Formula; Space group; Theory; Result
BiMg2O4; Fd-3m; DFT (r2SCAN); "largest atomic moment 0.16 μB; magnetisation 0.00 T; lead of parallel spins over the best other order -7 meV per magnetic atom"
ScTi3As2; I4mm; r2SCAN+rVV10; "largest atomic moment 0.50 μB; magnetisation 0.00 T; size of the spin polarisation at Fermi level 0.00 %; lead of parallel spins over the best other order -16 meV per magnetic atom"
NiPd6Ga2; Fmmm; DFT (r2SCAN); "largest atomic moment 0.89 μB; magnetisation 0.00 T; size of the spin polarisation at Fermi level 0.00 %; lead of parallel spins over the best other order -23 meV per magnetic atom"
Li2FeW2O8; P-1; r2SCAN+U; "largest atomic moment 3.42 μB; magnetisation 0.00 T; lead of parallel spins over the best other order -2 meV per magnetic atom"